Simulation summary

| Compound | Space group | Case | Theory | Remark | Result |
|---|---|---|---|---|---|
| mitrofanovite Pt3Te4 | R-3m | Se substituting for Te (site 2 of 2), 1 in 16 | HSE06+D3(BJ) | doubtful: it includes the strain energy of another functional's geometry | substitution energy E_sub 0.22 eV |
| Mg6S5Se | C2/m | (010) surface plane, 5.5 Å film | HSE06 | - | mean nearest-neighbour (NN) spacing 2.555 Å; slab thickness between the outermost nuclei 3.716 Å; min. internuclear distance 2.490 Å |
| CsAsH | C2/m | Si substituting for As, 1 in 12 | HISS | - | calculated width of the largest electronic gap close to EF 1.272 eV; calculated energy of the lowest unoccupied state relative to the highest occupied state 1.272 eV; total magnetization of the cell 1 μB; maximum site-projected spin moment 0.065 μB |
| Ti2NiAl | I4/mmm | - | PET-OMat-S (machine-learned potential) | - | G_VRH 54.27 GPa; E_Hill 142.6 GPa; C11 194.7 GPa; C12 80.08 GPa; C13 110.7 GPa; C33 154.4 GPa |
| CaTi3Bi4 | Fmmm | - | optB88-vdW | - | density of states within about 0.4 eV of the Fermi energy 0.543 states/eV per atom |
| Zr10Si7 | P-31m | neutral C interstitial, 34-atom cell, Si-rich | BEEF-vdW | doubtful: it includes the strain energy of another functional's geometry | formation enthalpy -0.83 eV |
| intermetallic Ti2PtAgAl2 | P-6m2 | (11-20) surface plane, 4.4 Å film | optB88-vdW | - | electron work function 4.62 eV |
| HfSbTe | C2/m | - | HISS | - | density of states within about 0.4 eV of the Fermi energy 0.175 states/eV per atom |
| CrB-type ScSi | Cmcm | Fe substituting for Sc, 1 in 14 | PBEsol | - | substitution energy E_sub 2.54 eV |
| intermetallic Hf2CuGa | Fm-3m | - | PBEsol | - | E_form -0.30 eV atom⁻¹ |
| NaIn2BiI6 (sodium indium bismuth iodide) | R3 | - | PBEsol | - | C13 11.66 GPa; C33 13.00 GPa; C44 4.17 GPa; Poisson's ratio (Voigt–Reuss–Hill average) 0.414 |
| HfMoO4 | Cmmm | - | PBEsol+SOC | - | net magnetization 0.33 μB/atom |